Simulation summary

* Y$_{2}$MnRu$_{2}$ (Immm): MACE-MPA-0 (machine-learned potential) volume 20.2 Å^3/atom
* ScSb$_{3}$Se$_{4}$Te$_{2}$, 2D sheet, in-plane uniaxial ε = +3%, ⊥ shortest lattice translation, other dimensions kept constant: LAK (remark: doubtful) conduction band minimum below the vacuum level 4.63 eV
* Co$_{3}$CuAl$_{3}$ (R3m): PET-OMat-S (machine-learned potential) lowest zone-centre optic mode frequency (negative when imaginary) 64.52 cm⁻¹
* Pt$_{2}$Ag$_{5}$Au$_{5}$ (Pmmm), ε_[010] = +2%, uniaxial: DFT-LDA average DOS within approximately ±0.4 eV of the Fermi level 0.390 states/eV per atom
* K$_{2}$RbAsF$_{6}$ (Fm-3m): PET-MAD-S 1.6 (machine-learned potential) volume 19.9 Å^3/atom
* Ti$_{6}$AgSe$_{8}$ (R-3): HSE volume 21.7 Å^3/atom
* indium(I) selenide (C2/m): mTASK calculated band gap E$_{g}$ 0.00 eV
* In$_{2}$C$_{3}$N$_{6}$ (C2/m): GGA-PBEsol volume 11.5 Å^3/atom
* CoNi$_{2}$InSb (P-6m2), ε_[1-100] = -0.75%, uniaxial: r²SCAN mean transverse normal strain 0.269 %
* Nb$_{6}$V (R-3), +1.5% (0001) biaxial strain: GFN1-xTB (tight binding) volume 17.8 Å^3/atom
* IrTeF (P3m1): SCAN+rVV10 ΔE$_{f}$ -0.71 eV atom⁻¹
* ZrTaSnTe6 (Cm): r²SCAN (remark: doubtful: it includes the strain energy of another functional's geometry) ΔE$_{f}$ -0.52 eV atom⁻¹
* C$_{12}$H$_{30}$I$_{4}$N$_{2}$ (C2/m): GGA-PBEsol (remark: doubtful) directional harmonic mean hole mass ⟨1/m$_{h}$*⟩⁻¹ 7.261 m_e
* MnAg$_{3}$ (I4/mmm): GGA-PBEsol (remark: not the ground state) net spin moment 1.07 Bohr magnetons per atom
* Zr$_{4}$WGe$_{3}$ (I4/mcm): PET-OMat-S (machine-learned potential) volume 18.6 Å^3/atom
* Hf3Te2 (I4/mmm), +2.25% uniaxial strain along [100]: r2SCAN+D3(BJ) calculated band gap E$_{g}$ 0.00 eV
* PbSnGePAs (P1), on the lattice of CdSnGePAs: r²SCAN average DOS within approximately ±0.2 eV of the Fermi level 0.304 states/eV per atom
* CH$_{5}$NSe$_{2}$ (Pc), external pressure of 4 GPa: rev-vdW-DF2 calculated band gap E$_{g}$ 0.66 eV
* Sc2Co2Zn (Immm): SCAN average DOS within approximately ±0.2 eV of the Fermi level 0.649 states/eV per atom
* Cd2Pb3Sn3S8 (Pmm2), +1.5% uniaxial strain along [100]: r²SCAN volume 24.5 Å^3/atom
* lead diselenide (Pbcn): GFN1-xTB (tight binding) volume 27.3 Å^3/atom
* Cu$_{4}$Hg$_{2}$SnGeSe$_{8}$ (Amm2), under +1.5% shear between [010] and [100]: r²SCAN average nearest-neighbor distance 2.457 Å, maximum first-shell Se–neighbour separation r$_{max}$ 2.709 Å
* LuPo (Fm-3m): GGA-PBEsol ΔE$_{f}$ -0.70 eV atom⁻¹
* Hf$_{3}$IrCu$_{2}$Al$_{3}$ (P-62m), external pressure of 12 GPa: PBEsol+SOC average DOS within approximately ±0.2 eV of the Fermi level 0.675 states/eV per atom